DFT results

crystal & space group & theory & remark & result \\
\hline
Ca$_{3}$NiIn$_{3}$Si$_{2}$ & P$\bar{6}$2m & r2SCAN & - & electrons per atom (filled shells, Ni 3d) 9.0; band centre from the Fermi level (filled shells, Ni 3d) -1.34 eV; electrons per atom (filled shells, In 5s) 1.2; band centre from the Fermi level (filled shells, In 5s) -5.71 eV; electrons per atom (filled shells, In 5p) 2.5; band centre from the Fermi level (filled shells, In 5p) -2.81 eV \\
Ni$_{6}$RhGa & C2/m & r2SCAN & - & mean Bader charge (Ni) -0.02 e; mean Bader charge (Rh) -0.30 e; mean Bader charge (Ga) 0.41 e \\
Na2MoTe4O12 & C2/c & r2SCAN & - & electron density of states mass 5.2 m_e; effective density of conduction states at 300 K 3e+20 per cm³; distance to the next conduction band 0.00 eV; hole mass 3.1 m_e; hole density of states mass 5.9 m_e; effective density of valence states at 300 K 3.6e+20 per cm³ \\
CoRh$_{2}$Ir & I$\bar{4}$m2 & r2SCAN & - & absorption of a small sphere in water (400 to 700 nm) 7.0 μm²/μm³; absorption of a small sphere in water (700 to 1350 nm) 2.0 μm²/μm³ \\
Er$_{4}$Rh$_{7}$Ge$_{6}$ & Im$\bar{3}$m & r2SCAN & metallic, and in good metals electrons carry most of the heat & electronic thermal conductivity by Wiedemann Franz at 300 K 15 W/(m K); bulk over shear modulus 1.73; longitudinal sound speed 5.04 km/s; transverse sound speed 2.88 km/s; mean sound speed 3.20 km/s; Debye temperature 372 K; minimum lattice thermal conductivity 0.92 W/(m K) \\
Cs$_{2}$SnI$_{3}$Cl & Immm & r2SCAN+rVV10 & - & hole mass (along b) 0.074 m_e; hole mass (along a) 0.18 m_e \\
Mg$_{2}$ScCr$_{3}$Se$_{8}$ & R$\bar{3}$m & r2SCAN & - & energy above hull 21 meV/atom; cohesive energy 3.94 eV/atom; density 4.60 g/cm³ \\
LaScMgZn & P4mm & r2SCAN & - & mean Bader charge (La) 0.81 e; mean Bader charge (Sc) 1.20 e; mean Bader charge (Mg) -0.20 e; mean Bader charge (Zn) -1.81 e \\